Formula & Space group & System & lab value & Theory & Remark & Result \\
\hline
Ag₅Zn₃La₂ & C2, no. 5 & - & - & PBEsol & - & ΔHf -0.19 eV/atom \\
AuNi & R3̄m, no. 166 & - & - & AM05 & - & volume 13.9 A^3/atom \\
Li₅La & F4̄3m, no. 216 & - & - & PET-OMAD-S (machine-learned potential) & - & volume 24.1 A^3/atom \\
Ca2Al2Te5 & P-3m1 & - & - & HSE06+D3 & - & ρ 4.318 g/cm3; mean nearest-neighbor separation 2.751 Å; length of lattice vector a 4.330 Å; c-axis lattice parameter 18.29 Å; mean radius of the first coordination shell around the tellurium site 2.875 Å \\
B2 PdMn & Pm3̄m, no. 221 & (001) in-plane biaxial strain of +2.4% & unstrained PdMn (P4/mmm): ordered moment = 4.4 μB (for Mn, neutron diffraction) & HSE06 & not the ground state & average DOS within approximately ±0.2 eV of the Fermi level 0.299 states/eV per atom; spin polarization P close to the Fermi level -21.39 %; largest atomic spin magnetic moment 4.480 μ_B; average in-plane stress (σxx + σyy)/2 (tensile > 0) 1.201 GPa \\
Al₃Ti₅ & Cmmm, no. 65 & - & - & HSE06 & - & calculated energy band gap 0.00 eV \\
Ga₂In₃BSb₆ & P3m1, no. 156 & - & - & SG4 & - & ΔHf 0.18 eV/atom \\
AlNiPt₂Co₂ & C2/m, no. 12 & +3% axial strain in the [001] direction & - & PBEsol & - & longest Al–neighbour distance in the first coordination sphere 2.686 Å; mean transverse strain ε_trans -0.870 % \\
AgCl & R3m, no. 160 & - & AgCl (Fm-3m): shear modulus = 7.1 GPa, Young's modulus = 20 GPa & PBEsol & - & mh* (harmonic average over directions) 0.758 m₀; GH 2.25 GPa; VRH Young's modulus 6.61 GPa; C11 44.19 GPa; C12 39.47 GPa \\
Cs3OsO4 & I4/mmm & - & - & PBEsol & - & volume 22.4 A^3/atom \\
L12 ScIr3 & Pm-3m & - & - & PBEsol & - & bulk modulus 273 GPa \\
ordered GeSe₀.₅S₁.₅ & Pmc2₁, no. 26 & - & - & PBEsol & - & ΔHf -0.08 eV/atom \\
Lu2WMo & P4mm & -1% biaxial strain in the (100) plane & - & PBEsol & - & volume 20.4 A^3/atom \\
Ti₂ZrBa₃O₉ & Amm2, no. 38 & at 3 gigapascals & - & r2SCAN & - & volume 13.2 A^3/atom \\
stibnite Sb2S3 & Pnma & +1.5% uniaxial strain along [001], other dimensions held & - & rev-vdW-DF2 & - & mh* (harmonic average over directions) 0.795 m₀; energy relative to the unstrained structure 0.848 meV atom⁻¹; σ (uniaxial, tension positive) 0.776 GPa \\
Co₄Y₂Si₃P & P4mm, no. 99 & FM spin arrangement & - & r2SCAN & - & magnetic moment 0.14 Bohr magnetons per atom \\